Task: estimate the DD-PBE0 on HSE06 geometries result for a silicon substitutional on zirconium adjacent to a silicon substitutional on zirconium in m-zirconia (charge +1, spin 1/2, about C1 symmetry, nucleus: Zr with 7 O at 2.04 to 2.37 Å, 2.16 Å from the atom with the most spin) (remark: the isotropic part lacks core polarization).
Answer: axial hyperfine parameter b of ⁹¹Zr (defined by A∥ = a + 2b) -0.39 MHz

Task: estimate the rev-vdW-DF2 result for the dissociation of adsorbed CO into C and O adatoms on Mo(110) with 6.2 preadsorbed Br atoms per nm² (supercell area of 1.12 nm²) (remark: the barrier may be too high, as the path starts above the reactants' lowest state).
Answer: d(C–O) at the transition state for the bond being cleaved 1.78 Å, magnitude of the imaginary vibrational wavenumber at the saddle point, slab kept rigid 476 1/cm, Bader charge on the adsorbate in the transition state (net) -1.82 e and zero-point energy correction to the forward activation energy -0.05 eV

Q: What does r²SCAN+rVV10 give for the etch step *GaCl2 + HCl(g) → *GaCl2-Cl + H (on 1 O), where Cl is shared with Ga (HCl splitting its H-Cl bond; once the site has reacted with 2 HCl) on unpassivated β-Ga₂O₃ (010) surface (cell area 1.37 nm²) (remark: not checked against measurements; other bonds change too; the surface is metastable, as it has a lower form)?
A: The energy of reaction (infinitely separated reactants to product) is -1.86 eV.

Q: What does DD-r²SCAN give for a chlorine substitutional on oxygen adjacent to a hafnium substitutional on aluminum in alpha-alumina [No. 167] (most stable configuration of each charge state) (remark: not checked against measurements)?
A: The relaxation volume for q = +1, EF at the VBM is 21.9 Å3 and the relaxation volume in charge state +1 with the Fermi level at the conduction band minimum is 29.9 Å3.

Task: estimate the HSE06 ΔSCF on r²SCAN+rVV10 geometries result for a Zr atom (in a molecule with no bond to the surface; bonded to 4 N) of intact adsorbed Zr(NMe2)4 on (0001) surface of β-Si₃N₄ with NH₂ and NH coverages of 6.0 and 6.0 nm⁻² (θ = 0.67 nm⁻²) (remark: not checked against measurements; less sure for a transition metal in a compound).
Answer: core-level Zr 3d5/2 binding-energy shift relative to Zr bonded to 4 N in gaseous Zr(NMe2)4 -0.60 eV

Task: estimate the HSE06 on r²SCAN geometries result for an In atom (bonded to 6 O; to 5 O without the defect; 2.77 Å from the defect) at an O vacancy (charge +2; the missing O was bonded to 2 Ga; nearest metals Ga at 1.9 Å, Ga at 2.7 Å, Ga at 2.8 Å, In at 2.8 Å and Ga at 3.1 Å) in a-InGaO (In:Ga = 1:2) (remark: such values missed their lab check, which had only other elements; a learned potential made the glass).
Answer: ¹¹⁵In nuclear quadrupole coupling constant (C_Q) 124 MHz

Task: estimate the rev-vdW-DF2 result for the atomic O adsorbate on the Ru(101̄1) slab (most favorable site, 1.5 O atoms nm⁻²).
Answer: lowest of the three vibrational frequencies of O (host atoms fixed) 298 1/cm, ν_mid(O) (middle of 3 modes, fixed host) 325 1/cm and largest of the three oxygen vibration frequencies in the rigid-lattice approximation 535 1/cm

Task: estimate the PBEsol on HSE06 geometries result for N on O's site next to a vacancy of Mg in MgO [Fm-3m] (charge +1, spin 1, about Cs symmetry, nucleus: N with 1 O at 1.30 Å and 1 Mg at 2.17 Å, part of the defect and with the most spin).
Answer: isotropic ¹⁴N hfcc 30.2 MHz, dipolar hyperfine coupling T of ¹⁴N (A∥ = A_iso + 2T) -18.1 MHz, quadrupolar coupling constant CQ for nitrogen-14 2.82 MHz and spin density integrated over the atom's Voronoi cell 1.283 electrons